Simulation summary

We ran HSE06 on Hf on Ga's site in zinc-blende GaP in F-43m (in its lowest form at each charge) (remark: a charge isn't stable at this strain; not checked against measurements) and found that its thermodynamic transition level 0/-1 above the valence band edge for -2% biaxial strain on (001), in the most stable defect orientation is 2.090 eV and its thermodynamic transition level 0/-1 above the valence band edge for +2% biaxial strain on (001), in the most stable defect orientation is 2.047 eV. We ran HSE06 on Si on Al's site next to a vacancy of As in zinc-blende AlAs in F-43m (in its lowest form at each charge) (remark: the pair may not be bound; it may have changed its form; not checked against measurements) and found that its thermodynamic transition level +2/0 above the valence band edge for -2% biaxial strain on (001), in the most stable defect orientation is 0.578 eV and its ε(+2/0) − E_VBM for the lowest-energy orientation under [110] uniaxial stress at -1% strain is 0.779 eV.